{"formula": "In2Sn5", "sg": "Immm", "case": "(010) surface, 11.2 Å film", "xc": "r2SCAN", "avg. NN distance rNN [Å]": 3.130, "distance between the top and bottom atomic planes of the slab [Å]": 9.699, "shortest interatomic contact [Å]": 3.006}
{"formula": "Nb2WMoC4", "sg": "P3m1", "case": "(11-20)-oriented surface, t_film = 5.9 Å", "xc": "r2SCAN", "average DOS within approximately ±0.2 eV of the Fermi level [states/eV per atom]": 0.580}